Calculations on tetragonal Li2CdSiS4 (I-4, #82) with PET-OMAD-S+D3(BJ) (machine-learned potential) yield an elastic constant C44 of 25.68 GPa, a νH of 0.333, a longitudinal sound speed in the polycrystalline material of 4.850 km/s, a vt (polycrystal) of 2.425 km/s and a Debye characteristic temperature from elastic data of 300.6 K. Calculations on tetragonal CrTaC2(110) surface (P4/mmm, #123) (slab thickness = 6.5 Å) with r²SCAN+SOC (remark: doubtful) yield a net magnetization of 0.57 μB/atom. With DFT-r2SCAN, we obtain for a neutral Na-on-Al antisite in Na2H4AlO4Cl (P4/nmm) (48-atom cell, from the pure elements) a formation enthalpy of 9.64 eV. Calculations on monoclinic Mg2Pd2In3 (C2/m, #12) with MACE-MPA-0 (machine-learned potential) yield a lowest Γ-point phonon frequency excluding acoustic modes (imaginary reported as negative) of 38.06 cm⁻¹. With DFT-HSE06, we obtain for Ga substituting for Cu in CaCu2O3 (Pmmn) (1 in 16) (remark: doubtful: it includes the strain energy of another functional's geometry) a substitution energy E_sub of -3.01 eV. With DFT-r2SCAN, we obtain for a neutral Se vacancy defect (Vac_Se) (site 1 of 7) in trigonal TiPt4S3Se7 (P3m1, #156) (45-atom supercell) (remark: doubtful: the average over energy may be far from the value at the Fermi level itself, and can even change the other way) a density of states within about 0.4 eV of the Fermi energy of 0.247 states/eV per atom. Calculations on Nb6Mn7 (R-3m) with DFT-PBEsol yield a computed VBM–CBM gap of 0.00 eV. With DFT-PBEsol, we obtain for a (100) film of CaIrP (about 8 Å thick (on the ordered crystal's own axes), with Sr for the outermost Ca) a net magnetization of 0.02 μB/atom.